Calculations on Cu5Al2Si (I4/mmm) with MACE-MPA-0 (machine-learned potential) yield a bulk modulus K of 129 GPa.
Calculations on Mg2PbSiP4 (I-4) with HSE06 hybrid DFT yield a bulk modulus K of 67 GPa.
With PET-OMAD-S+D3(BJ) (machine-learned potential), we obtain for orthorhombic BaBiCa2Na3Sb2 (Amm2) a bulk modulus K of 34 GPa.
With PET-OMAD-S (machine-learned potential), we obtain for AlB2-type ScZn2 a bulk modulus K of 81 GPa.
With DFT (PBEsol), we obtain for rhombohedral C2TiV2 (R-3m) a bulk modulus K of 239 GPa.
Calculations on trigonal Pb6STe5 (P-3m1) with DFT (PBEsol) yield a bulk modulus K of 47 GPa.
With DFT (PBEsol), we obtain for ReWCr10 (P-1) a bulk modulus K of 293 GPa.
Calculations on hexagonal Ag2Ti (P6/mmm) with PET-OMAD-S (machine-learned potential) yield a bulk modulus K of 119 GPa.